DFT (r2SCAN) predicts that calcium zinc silicide (Ca2ZnSi) in Amm2, #38 has a V/N of 25.2 Å³ per atom.

hybrid DFT (HSE06) gives rubidium yttrium vanadium bromide (RbYVBr6) in P-31c, #163 a computed Eg (direct) of 4.12 eV.

DFT (r2SCAN) predicts that cesium gold fluoride (CsAuF3) in C2/m, #12 has a nearest-neighbour bond length d(Au–F) of 1.96 Å and a nearest-neighbour bond length d(Cs–F) of 3.00 Å.

DFT (r2SCAN) gives Li2NdDyO2Se2 in P4mm an E_form of -2.64 eV/atom.

DFT (r2SCAN) gives intermetallic ZrRuPdGa in I-4m2, #119 a ρλ along the worst axis of 95.1 ×10⁻¹⁶ Ω m².

r2SCAN + spin-orbit coupling predicts that Ca2PbSnS4 in P2/m has a r2SCAN Eg w/ SOC of 1.52 eV.

DFT (r2SCAN) predicts that In2CuIr2CoTi2 in P-4m2, #115 has a total magnetic moment per atom of 0.00 Bohr magnetons per atom.

hybrid DFT (HSE06) gives Li2Cu2O9S2 in P42, #77 a largest absolute integrated magnetization in any Cu atomic sphere of 0.74 μB.

r2SCAN+rVV10 shifted to the HSE06 gap gives manganese scandium indium selenide (MnScInSe3) in Cmcm, #63 a refractive index at 589 nm for light polarized along a of 3.66, a refractive index n along [010] at λ = 589 nm of 3.85 and a refractive index at 589 nm for light polarized along c of 3.80.

hybrid DFT (HSE06) gives sodium uranium hafnium selenide (Na2U2HfSe6) in C2/m, #12 a computed bandgap of 0.45 eV.

DFT (r2SCAN) gives silver gold tin sulfide (Ag2AuSnS4) in I-42m, #121 a real part ε1 of the complex permittivity for 633 nm light of 6.3 and an imaginary permittivity ε″ at 633 nm of 4.0.

DFT (r2SCAN) predicts that intermetallic Y4RhPd2 in R-3m, #166 has a real part ε1 of the complex permittivity for 633 nm light of -3.8 and an imaginary permittivity ε″ at 633 nm of 12.

r2SCAN+rVV10 predicts that barium gold scandium telluride (BaAuScTe3) in P21/m, #11 has a hull distance of 18 meV atom⁻¹, a cohesive energy of 4.28 eV/atom, a density ρ of 6.89 g/cm³ and a ΔEf with SOC of -1.309 eV/atom.

r2SCAN+U gives ytterbium uranium oxide (YbUO4) in R-3m, #166 an E_form of -3.62 eV/atom.

r2SCAN+rVV10 gives C16H10F4I2N6O2 in P-1, #2 an oxygen electric field gradient (Vzz) of -13.8 ×10²¹ V/m², an EFG asymmetry parameter η at the O site of 0.46, an O quadrupolar coupling constant CQ (absolute value) of 8.54 MHz, a frequency of the uppermost O NQR line of 2.47 MHz, an iodine electric field gradient (Vzz) of 129 ×10²¹ V/m² and an EFG asymmetry parameter η at the I site of 0.09.

r2SCAN + spin-orbit coupling gives intermetallic Fe6Pd5Au in Immm, #71 an orbital moment μL of Au for b-axis magnetisation of 0.047 μB and a local orbital moment on Au for spin quantisation along the c axis of 0.054 μB.

DFT (r2SCAN) predicts that intermetallic Pd4Au3Ga in I4/mmm, #139 has a V/N of 15.8 Å³ per atom.

DFT (r2SCAN) gives zirconium iridium germanide (Zr2IrGe) in P21/m, #11 a nearest-neighbour bond length d(Ir–Ge) of 2.64 Å and a nearest-neighbour bond length d(Zr–Ir) of 2.72 Å.

DFT (r2SCAN) predicts that intermetallic ZrTi4Ni2 in Cmmm, #65 has a Zr 4d contribution to N(EF) in states per eV per Zr atom of 2.00, a Ti 3d contribution to N(EF) in states per eV per Ti atom of 0.95 and a Ni 3d contribution to N(EF) in states per eV per Ni atom of 0.30.

r2SCAN+U gives PuCaO2I in P21/m, #11 an absolute local spin moment on Pu including SOC of 4.04 μB.

DFT (r2SCAN) predicts that yttrium rhenium boride (Y2ReB6) in Pbam, #55 has a D(EF) of 0.19 per eV per atom.

r2SCAN shifted to the HSE06 gap predicts that Ba2Cu2CmNbO8 in P4/mmm, #123 has a long-wavelength refractive index of 2.40, an ε_inf of 5.77, a refractive index n (λ = 589 nm) of 2.78, a zero-frequency electronic birefringence Δn(0) of 0.339, a birefringence Δn at 589 nm of 0.693 and a photon energy hν at the 1 per micron onset of direct absorption of 2.02 eV.

DFT (r2SCAN) gives lanthanum copper tin oxide (La2CuSnO6) in P21/m, #11 a bulk elastic modulus of 149 GPa.

DFT (r2SCAN) predicts that intermetallic Sc4NiPd in F-43m, #216 has a Pd quadrupolar coupling constant CQ (absolute value) of 18.3 MHz and a frequency of the uppermost Pd NQR line of 5.50 MHz.

r2SCAN+rVV10 gives C6H6LiNO4 in P21/c a hull distance of 256 meV atom⁻¹, a cohesive energy of 4.92 eV/atom and a density ρ of 1.62 g/cm³.

r2SCAN shifted to the HSE06 gap gives CsDySe2O8 in P-3, #147 a real part of the refractive index at 589 nm with the electric field perpendicular to c of 1.62 and a refractive index at 589 nm for light polarized along c of 1.64.

DFT (r2SCAN) predicts that intermetallic La2PtAl3 in R-3m, #166 has an Al quadrupolar coupling constant CQ (absolute value) of 4.73 MHz and a frequency of the uppermost Al NQR line of 1.42 MHz.

r2SCAN+U shifted to the HSE06 gap predicts that lead indium uranium bromide (PbIn2UBr8) in P-1, #2 has a n(589 nm) at 35° from the a axis of 2.03, a n(589 nm) at 11° from c of 2.16 and an index of refraction at 589 nm along a principal axis tilted 39° from b of 2.38.

DFT (r2SCAN) gives CaHf4Ir5 in P4/mmm a ħω_p of 4.54 eV, a Fermi-surface rms average of vF of 5.03 ×10⁵ m/s, a product of electrical resistivity ρ and carrier mean free path λ of 12.6 ×10⁻¹⁶ Ω m², a minimum plasma frequency of 3.89 eV, an ωp,max of 4.83 eV and a ρλ along the most favorable axis of 11.1 ×10⁻¹⁶ Ω m².

r2SCAN+rVV10 predicts that TcPoF6 in C2/m, #12 has an intralayer electron effective mass of 5.7 m0, an electron density-of-states effective mass of 7.0 m0, a Nc at 300 K of 4.6e+20 per cm³, a CB1–CB2 separation within the CBM spin channel of 0.16 eV, an effective hole mass of 4.3 m0 and an in-plane hole effective mass of 3.9 m0.

DFT (r2SCAN) gives lutetium nickel germanide (LuNiGe) in Pnma, #62 (remark: metallic, and in good metals electrons carry most of the heat) a bulk modulus divided by modulus of rigidity of 1.78, a longitudinal sound velocity of 4.62 km s⁻¹, a vt of 2.62 km s⁻¹, an average sound speed v_avg of 2.91 km s⁻¹, a Debye temperature of 340 K and a theoretical minimum κL of 0.84 W/mK.

r2SCAN + spin-orbit coupling predicts that Fr2AgAlI6 in Fm-3m has a valence-band spin splitting Δv of 0.00 meV, a valence-band spin-splitting constant of 0.00 eV Å, an energy separation of the spin-split conduction bands of 0.00 meV and a k-linear conduction-band spin-splitting coefficient of 0.00 eV Å.